DFT results

1. non-crystalline Ga-Zn oxide of metal composition Ga:Zn = 1:2, Ga atom (neighbours O at 1.81, 1.85, 1.86 and 1.87 Å; nearest metal Zn at 2.75 Å; 4.11 Å from the defect) at an O vacancy (charge +1; the missing O was bonded to 1 Ga and 3 Zn; nearest metals Ga at 1.6 Å, Zn at 2.0 Å, Zn at 2.2 Å, Zn at 2.3 Å and Zn at 3.2 Å): r2SCAN (remark: a learned potential made the glass; this form is never the stable one in HSE06) net s spin on the atom (in its PAW sphere) 0.002 electrons, net p spin on the atom (in its PAW sphere) 0.003 electrons, net d spin on the atom (in its PAW sphere) 0.001 electrons
2. amorphous In-Ga-Zn oxide (In:Ga:Zn = 1:3:2), In atom (neighbours O at 2.08, 2.08, 2.14, 2.31 and 2.31 Å; nearest metal Zn at 3.17 Å; 4.2 Å from the defect) at an O vacancy (charge +1; the missing O was bonded to 2 In and 2 Zn; nearest metals In at 1.9 Å, In at 2.3 Å, Zn at 2.3 Å, Zn at 2.4 Å and Zn at 3.4 Å): LAK on r2SCAN geometries (remark: a learned potential made the glass; this form is never the stable one in HSE06) net s spin on the atom (in its PAW sphere) 0.013 electrons, net p spin on the atom (in its PAW sphere) 0.005 electrons, net d spin on the atom (in its PAW sphere) 0.000 electrons
3. amorphous In-Ga-Zn oxide (In:Ga:Zn = 1:2:1), In atom (neighbours O at 2.03, 2.11, 2.14, 2.20 and 2.36 Å; nearest metal Ga at 3.15 Å; 2.75 Å from the defect) at an O vacancy (charge +1; the missing O was bonded to 3 In; nearest metals In at 2.0 Å, In at 2.2 Å, In at 2.8 Å, Ga at 3.3 Å and Ga at 3.9 Å): HSE06 on r2SCAN geometries (remark: a learned potential made the glass; this form is never the stable one in HSE06) net s spin on the atom (in its PAW sphere) 0.003 electrons, net p spin on the atom (in its PAW sphere) 0.000 electrons, net d spin on the atom (in its PAW sphere) 0.000 electrons
4. amorphous InGaZnO_x (In/Ga/Zn molar ratio 2/1/3), In atom (neighbours O at 2.07, 2.09 and 2.12 Å; nearest metal In at 3.22 Å; 1.4 Å from the defect) with the most spin in its sphere at an O vacancy (charge +1; the missing O was bonded to 1 In and 2 Zn; nearest metals In at 1.4 Å, Zn at 2.5 Å, Zn at 2.8 Å, In at 3.0 Å and Zn at 3.2 Å): r2SCAN (remark: a learned potential made the glass; this form is never the stable one in HSE06) net s spin on the atom (in its PAW sphere) 0.126 electrons, net p spin on the atom (in its PAW sphere) 0.088 electrons, net d spin on the atom (in its PAW sphere) 0.004 electrons
5. amorphous Ga-Zn oxide (Ga:Zn = 2:1), O atom (neighbours Ga at 1.84 Å (which has 3 O), Zn at 1.92 Å (4 O), Ga at 2.18 Å (5 O); 2.02 Å from the defect) at an O vacancy holding one H (charge 0; as H on metal; the missing O was bonded to 2 Ga and 1 Zn; nearest metals Zn at 1.8 Å, Ga at 1.8 Å, Ga at 2.4 Å, Ga at 3.0 Å and Ga at 3.3 Å): HSE06 on r2SCAN geometries (remark: a learned potential made the glass; this form is never the stable one in HSE06) net s spin on the atom (in its PAW sphere) 0.009 electrons, net p spin on the atom (in its PAW sphere) 0.115 electrons
6. amorphous In-Ga-Zn oxide (In:Ga:Zn = 2:1:1), In atom (neighbours O at 2.12, 2.22, 2.23, 2.26, 2.31 and 2.31 Å; nearest metal Zn at 3.17 Å; 4.57 Å from the defect) at an O vacancy (charge +1; the missing O was bonded to 3 In and 1 Ga; nearest metals In at 1.9 Å, In at 2.0 Å, Ga at 2.4 Å, In at 2.8 Å and Zn at 3.3 Å): HSE06 on r2SCAN geometries (remark: a learned potential made the glass; it may ionize in a larger cell; this form is never the stable one in HSE06) net s spin on the atom (in its PAW sphere) 0.005 electrons, net p spin on the atom (in its PAW sphere) 0.002 electrons, net d spin on the atom (in its PAW sphere) 0.001 electrons
7. amorphous InGaZnO_x (In/Ga/Zn molar ratio 3/1/2), O atom (neighbours Zn at 1.95 Å (which has 4 O), Ga at 2.14 Å (5 O), In at 2.19 Å (6 O), In at 2.24 Å (6 O); H at 2.24 Å; 2.24 Å from the defect) at interstitial H (charge 0; as H on metal; nearest metals Zn at 1.7 Å, In at 2.6 Å, In at 2.7 Å, Zn at 3.0 Å and Ga at 3.0 Å): HSE06 on r2SCAN geometries (remark: a learned potential made the glass; the structure isn't a minimum in HSE06; this form is never the stable one in HSE06) net s spin on the atom (in its PAW sphere) 0.005 electrons, net p spin on the atom (in its PAW sphere) 0.083 electrons
8. amorphous InGaZnO_x (In/Ga/Zn molar ratio 2/1/2), In atom (neighbours O at 2.07, 2.10, 2.14, 2.16 and 2.24 Å; nearest metal In at 3.28 Å; 3.49 Å from the defect) at an O vacancy (charge +1; the missing O was bonded to 2 In, 1 Ga and 1 Zn; nearest metals Zn at 1.9 Å, In at 2.2 Å, Ga at 2.4 Å, In at 2.6 Å and Zn at 3.1 Å): HSE06 on r2SCAN geometries (remark: a learned potential made the glass; it may ionize in a larger cell; this form is never the stable one in HSE06) net s spin on the atom (in its PAW sphere) 0.004 electrons, net p spin on the atom (in its PAW sphere) 0.000 electrons, net d spin on the atom (in its PAW sphere) 0.001 electrons
9. non-crystalline In-Ga oxide of metal composition In:Ga = 1:1, Ga atom (neighbours O at 1.84, 1.86, 1.88 and 1.91 Å; nearest metal Ga at 3.17 Å; 4.32 Å from the defect) at an O vacancy (charge +1; the missing O was bonded to 2 In and 1 Ga; nearest metals In at 1.9 Å, In at 2.0 Å, Ga at 2.3 Å, Ga at 3.6 Å and Ga at 3.6 Å): LAK on r2SCAN geometries (remark: a learned potential made the glass; this form is never the stable one in HSE06) net s spin on the atom (in its PAW sphere) 0.005 electrons, net p spin on the atom (in its PAW sphere) 0.005 electrons, net d spin on the atom (in its PAW sphere) 0.001 electrons
10. amorphous form of InGaZnO4, O atom (neighbours Ga at 1.88 Å (which has 4 O), Ga at 1.90 Å (4 O), In at 2.12 Å (5 O); 2.72 Å from the defect) at an O vacancy (charge +1; the missing O was bonded to 2 In and 2 Ga; nearest metals In at 2.0 Å, Ga at 2.1 Å, Ga at 2.3 Å, In at 2.6 Å and Zn at 2.9 Å): HSE06 on r2SCAN geometries (remark: a learned potential made the glass; it may ionize in a larger cell; this form is never the stable one in HSE06) net s spin on the atom (in its PAW sphere) 0.015 electrons, net p spin on the atom (in its PAW sphere) 0.065 electrons
11. non-crystalline Ga-Zn oxide of metal composition Ga:Zn = 5:1, Ga atom (neighbours O at 1.86, 1.92, 1.92, 1.94 and 2.02 Å; nearest metal Ga at 2.82 Å; 4.04 Å from the defect) at interstitial H (charge 0; as H on metal; nearest metals Ga at 2.0 Å, Ga at 2.4 Å, Ga at 2.9 Å, Ga at 3.0 Å and Ga at 3.0 Å): LAK on r2SCAN geometries (remark: a learned potential made the glass; this form is never the stable one in HSE06) net s spin on the atom (in its PAW sphere) 0.001 electrons, net p spin on the atom (in its PAW sphere) 0.002 electrons, net d spin on the atom (in its PAW sphere) 0.001 electrons
12. non-crystalline In-Zn oxide of metal composition In:Zn = 1:5, O atom (neighbours Zn at 1.91 Å (which has 4 O), Zn at 1.92 Å (4 O), Zn at 1.92 Å (4 O); 2.51 Å from the defect) with the most spin in its sphere at interstitial H (charge 0; as H on metal; nearest metals Zn at 1.7 Å, Zn at 1.8 Å, Zn at 2.1 Å, Zn at 3.0 Å and Zn at 3.1 Å): HSE06 on r2SCAN geometries (remark: a learned potential made the glass; the structure isn't a minimum in HSE06; this form is never the stable one in HSE06) net s spin on the atom (in its PAW sphere) 0.004 electrons, net p spin on the atom (in its PAW sphere) 0.176 electrons
13. amorphous In-Zn oxide (In:Zn = 1:3), Zn atom (neighbours O at 2.00, 2.00, 2.02 and 2.06 Å; H at 1.84 Å; nearest metal Zn at 2.85 Å; 1.84 Å from the defect) at interstitial H (charge 0; as H on metal; nearest metals Zn at 1.7 Å, Zn at 1.8 Å, Zn at 2.8 Å, Zn at 2.9 Å and In at 2.9 Å): LAK on r2SCAN geometries (remark: a learned potential made the glass; the structure isn't a minimum in HSE06; this form is never the stable one in HSE06) net s spin on the atom (in its PAW sphere) -0.005 electrons, net p spin on the atom (in its PAW sphere) 0.000 electrons, net d spin on the atom (in its PAW sphere) 0.047 electrons
14. non-crystalline In-Zn oxide of metal composition In:Zn = 1:1, Zn atom (neighbours O at 1.95, 1.97, 1.98 and 2.03 Å; H at 1.74 Å; nearest metal Zn at 2.92 Å; 1.74 Å from the defect) at interstitial H (charge 0; as H on metal; nearest metals Zn at 1.7 Å, Zn at 1.8 Å, In at 3.0 Å, In at 3.1 Å and Zn at 3.2 Å): HSE06 on r2SCAN geometries (remark: a learned potential made the glass; the structure isn't a minimum in HSE06; this form is never the stable one in HSE06) net s spin on the atom (in its PAW sphere) -0.015 electrons, net p spin on the atom (in its PAW sphere) -0.009 electrons, net d spin on the atom (in its PAW sphere) 0.075 electrons
15. amorphous form of In2O3, In atom (neighbours O at 2.07, 2.12, 2.17, 2.19 and 2.20 Å; nearest metal In at 3.19 Å; 3.43 Å from the defect) at an O vacancy (charge +1; the missing O was bonded to 4 In; nearest metals In at 2.0 Å, In at 2.2 Å, In at 2.3 Å, In at 2.7 Å and In at 3.4 Å): r2SCAN (remark: a learned potential made the glass; it may ionize in a larger cell; this form is never the stable one in HSE06) net s spin on the atom (in its PAW sphere) 0.004 electrons, net p spin on the atom (in its PAW sphere) 0.000 electrons, net d spin on the atom (in its PAW sphere) 0.000 electrons
16. amorphous InGaZnO_x (In/Ga/Zn molar ratio 3/1/1), Zn atom (neighbours O at 1.99, 2.01, 2.02 and 2.05 Å; nearest metal Zn at 3.13 Å; 2.4 Å from the defect) at interstitial H (charge 0; as H on metal; nearest metals In at 1.9 Å, Ga at 2.0 Å, Zn at 2.4 Å, In at 3.5 Å and Zn at 3.6 Å): LAK on r2SCAN geometries (remark: a learned potential made the glass; the structure isn't a minimum in HSE06; this form is never the stable one in HSE06) net s spin on the atom (in its PAW sphere) -0.004 electrons, net p spin on the atom (in its PAW sphere) -0.004 electrons, net d spin on the atom (in its PAW sphere) 0.001 electrons
17. amorphous form of Ga2O3, H atom (no metal; nearest O at 2.28 and 2.31 Å) with the most spin in its sphere at interstitial H (charge 0; as unbonded H; nearest metals Ga at 2.4 Å, Ga at 2.4 Å, Ga at 2.5 Å, Ga at 2.7 Å and Ga at 3.0 Å): HSE06 on r2SCAN geometries (remark: a learned potential made the glass; this form is never the stable one in HSE06) net s spin on the atom (in its PAW sphere) 0.348 electrons
18. non-crystalline Ga-Zn oxide of metal composition Ga:Zn = 1:1, O atom (neighbours Ga at 1.85 Å (which has 4 O), Ga at 1.86 Å (4 O), Ga at 1.88 Å (4 O); H at 2.22 Å; 2.22 Å from the defect) at interstitial H (charge 0; as H on metal; nearest metals Zn at 1.8 Å, Ga at 2.6 Å, Ga at 2.7 Å, Ga at 2.8 Å and Ga at 2.9 Å): HSE06 on r2SCAN geometries (remark: a learned potential made the glass; this form is never the stable one in HSE06) net s spin on the atom (in its PAW sphere) 0.004 electrons, net p spin on the atom (in its PAW sphere) 0.052 electrons
19. non-crystalline In-Ga oxide of metal composition In:Ga = 1:5, Ga atom (neighbours O at 1.81, 1.86, 1.88 and 1.89 Å; nearest metal Ga at 3.04 Å; 4.7 Å from the defect) at an O vacancy (charge +1; the missing O was bonded to 3 Ga; nearest metals Ga at 1.5 Å, Ga at 2.4 Å, Ga at 2.7 Å, Ga at 2.8 Å and Ga at 3.1 Å): r2SCAN (remark: a learned potential made the glass; it may ionize in a larger cell; this form is never the stable one in HSE06) net s spin on the atom (in its PAW sphere) 0.011 electrons, net p spin on the atom (in its PAW sphere) 0.006 electrons, net d spin on the atom (in its PAW sphere) 0.000 electrons
20. amorphous InGaZnO_x (In/Ga/Zn molar ratio 2/3/1), In atom (neighbours O at 2.06, 2.10, 2.20, 2.20, 2.45 and 2.48 Å; nearest metal Ga at 3.01 Å; 5.13 Å from the defect) at an O vacancy (charge +1; the missing O was bonded to 1 In and 2 Ga; nearest metals Ga at 1.8 Å, In at 2.3 Å, Ga at 2.6 Å, Ga at 3.4 Å and Ga at 3.8 Å): r2SCAN (remark: a learned potential made the glass; this form is never the stable one in HSE06) net s spin on the atom (in its PAW sphere) 0.003 electrons, net p spin on the atom (in its PAW sphere) 0.001 electrons, net d spin on the atom (in its PAW sphere) 0.001 electrons
21. non-crystalline In-Ga oxide of metal composition In:Ga = 1:2, Ga atom (neighbours O at 1.85, 1.86, 1.87 and 1.87 Å; nearest metal Ga at 3.03 Å; 3.97 Å from the defect) at an O vacancy (charge +1; the missing O was bonded to 4 Ga; nearest metals Ga at 1.9 Å, Ga at 2.3 Å, Ga at 2.3 Å, Ga at 2.4 Å and Ga at 3.2 Å): HSE06 on r2SCAN geometries (remark: a learned potential made the glass; this form is never the stable one in HSE06) net s spin on the atom (in its PAW sphere) 0.002 electrons, net p spin on the atom (in its PAW sphere) 0.003 electrons, net d spin on the atom (in its PAW sphere) 0.001 electrons
22. amorphous InGaZnO_x (In/Ga/Zn molar ratio 5/1/6), H atom (neighbours Ga at 1.65 Å (which has 3 O), In at 1.88 Å (4 O); nearest O at 2.72 and 2.77 Å) at an O vacancy holding two H (charge +1; as two H on metals; the missing O was bonded to 2 In and 1 Ga; nearest metals Ga at 1.7 Å, In at 2.1 Å, Zn at 3.1 Å, In at 3.3 Å and Zn at 3.3 Å): r2SCAN (remark: a learned potential made the glass; the structure isn't a minimum in HSE06; this form is never the stable one in HSE06) net s spin on the atom (in its PAW sphere) 0.001 electrons
23. amorphous In-Ga oxide (In:Ga = 3:1), In atom (neighbours O at 2.10, 2.11, 2.12, 2.15 and 2.22 Å; nearest metal In at 3.16 Å; 2.55 Å from the defect) at an O vacancy (charge +1; the missing O was bonded to 4 In; nearest metals In at 2.0 Å, In at 2.3 Å, In at 2.6 Å, In at 3.4 Å and In at 3.9 Å): LAK on r2SCAN geometries (remark: a learned potential made the glass; it may ionize in a larger cell; this form is never the stable one in HSE06) net s spin on the atom (in its PAW sphere) 0.006 electrons, net p spin on the atom (in its PAW sphere) 0.005 electrons, net d spin on the atom (in its PAW sphere) 0.005 electrons
24. amorphous InGaZnO_x (In/Ga/Zn molar ratio 5/1/3), Zn atom (neighbours O at 1.94, 2.01, 2.03 and 2.14 Å; nearest metal In at 2.71 Å; 2.43 Å from the defect) at an O vacancy holding one H (charge 0; as H on metal; the missing O was bonded to 2 In, 1 Ga and 1 Zn; nearest metals Ga at 2.0 Å, In at 2.1 Å, In at 2.2 Å, Zn at 2.4 Å and In at 3.4 Å): HSE06 on r2SCAN geometries (remark: a learned potential made the glass; this form is never the stable one in HSE06) net s spin on the atom (in its PAW sphere) 0.014 electrons, net p spin on the atom (in its PAW sphere) 0.030 electrons, net d spin on the atom (in its PAW sphere) 0.020 electrons
25. amorphous In-Ga-Zn oxide (In:Ga:Zn = 1:3:6), Zn atom (neighbours O at 1.88, 1.95, 1.99 and 2.14 Å; nearest metal Zn at 2.82 Å; 2.38 Å from the defect) at an O vacancy (charge +1; the missing O was bonded to 2 Ga and 2 Zn; nearest metals Ga at 1.9 Å, Zn at 2.4 Å, Zn at 2.4 Å, Ga at 2.7 Å and Ga at 3.5 Å): r2SCAN (remark: a learned potential made the glass; this form is never the stable one in HSE06) net s spin on the atom (in its PAW sphere) 0.001 electrons, net p spin on the atom (in its PAW sphere) 0.001 electrons, net d spin on the atom (in its PAW sphere) 0.007 electrons
26. non-crystalline In-Zn oxide of metal composition In:Zn = 2:1, In atom (neighbours O at 2.02, 2.06, 2.07 and 2.09 Å; nearest metal Zn at 3.16 Å; 2.63 Å from the defect) at an O vacancy (charge +1; the missing O was bonded to 2 In and 2 Zn; nearest metals In at 1.8 Å, Zn at 2.3 Å, Zn at 2.6 Å, In at 2.6 Å and Zn at 3.3 Å): r2SCAN (remark: a learned potential made the glass; it may ionize in a larger cell; this form is never the stable one in HSE06) net s spin on the atom (in its PAW sphere) -0.001 electrons, net p spin on the atom (in its PAW sphere) -0.002 electrons, net d spin on the atom (in its PAW sphere) 0.000 electrons
27. amorphous InGaZnO_x (In/Ga/Zn molar ratio 1/1/2), Ga atom (neighbours O at 1.87, 1.87 and 1.87 Å; nearest metal Ga at 2.90 Å; 1.61 Å from the defect) with the most spin in its sphere at an O vacancy (charge +1; the missing O was bonded to 2 Ga and 1 Zn; nearest metals Ga at 1.6 Å, Ga at 2.0 Å, Zn at 2.3 Å, Zn at 3.5 Å and Ga at 3.6 Å): HSE06 on r2SCAN geometries (remark: a learned potential made the glass; this form is never the stable one in HSE06) net s spin on the atom (in its PAW sphere) 0.097 electrons, net p spin on the atom (in its PAW sphere) 0.113 electrons, net d spin on the atom (in its PAW sphere) 0.007 electrons
28. amorphous InGaZnO_x (In/Ga/Zn molar ratio 3/2/1), In atom (neighbours O at 2.10, 2.11, 2.14, 2.19, 2.20 and 2.33 Å; nearest metal Ga at 3.01 Å; 4.39 Å from the defect) at interstitial H (charge 0; as H on metal; nearest metals Zn at 1.7 Å, Zn at 2.3 Å, Ga at 2.9 Å, Ga at 3.2 Å and Ga at 3.3 Å): HSE06 on r2SCAN geometries (remark: a learned potential made the glass; the structure isn't a minimum in HSE06; this form is never the stable one in HSE06) net s spin on the atom (in its PAW sphere) 0.001 electrons, net p spin on the atom (in its PAW sphere) 0.002 electrons, net d spin on the atom (in its PAW sphere) 0.002 electrons